Simulation summary

| formula | space group | system | theory | result |
|---|---|---|---|---|
| In$_{17}$RuWMo$_{2}$O$_{36}$ | P1 | - | r2SCAN | largest atomic moment 1.16 μB; magnetisation 0.05 T |
| Sr$_{3}$Zn$_{2}$As$_{2}$Se$_{2}$(10$\bar{1}$7) slab | R$\bar{3}$m | - | r2SCAN+rVV10 | ionization potential 3.85 eV |
| Ta$_{6}$C$_{5}$(131) slab | C2/m | - | BEEF-vdW, on RPBE's structures | adsorption energy of O by BEEF-vdW -1.37 eV |
| Ca2TeS | R-3m | - | r2SCAN+rVV10 | volume 27.1 Å³ per atom |
| LiMg$_{3}$Ir$_{2}$GaGe(0001) slab | P$\bar{3}$m1 | - | r2SCAN+rVV10 | work function 2.91 eV |
| KAl(CN2)2 | I-42d | - | r2SCAN+rVV10 | density 2.01 g/cm³; energy above competing phases 7 meV/atom; cohesive energy 5.53 eV/atom |
| ZnGa$_{2}$SiP$_{4}$ | I$\bar{4}$2m | - | r2SCAN | volume 19.6 Å³ per atom |
| SiC2 | Pna21 | - | GW (G0W0@r2SCAN) | calculated band gap 3.28 eV |
| CuZnNiTeO6 | Ibca | (001) surface, on: cation | r2SCAN | adsorption energy of NH3 on a metal or metalloid ion -1.59 eV |
| Ti$_{2}$GeO$_{6}$ | Ibam | - | HSE06 | net moment 0.00 μB per atom |
| Sc$_{3}$Hf$_{2}$B$_{4}$N$_{3}$ | P6$_{3}$/mmc | - | r2SCAN | energy of formation -1.56 eV per atom |
| La$_{3}$Ti$_{2}$N$_{6}$ | I4/mmm | - | r2SCAN | net moment 0.00 μB per atom |
| MnPtAl | P6$_{3}$/mmc | - | r2SCAN | largest atomic moment 3.96 μB; magnetisation 1.05 T; size of the spin polarisation at Fermi level 1 %; lead of parallel spins over the best other order 5 meV per magnetic atom |
| PtAg$_{2}$ | Immm | - | r2SCAN | shear modulus 43 GPa; Young's modulus 118 GPa |
| BiAsO3 | P21212 | - | r2SCAN | shear modulus 18 GPa; Young's modulus 44 GPa |
| MnCo$_{2}$Ni$_{2}$Al$_{5}$ | R$\bar{3}$m | - | r2SCAN | bulk modulus 158 GPa |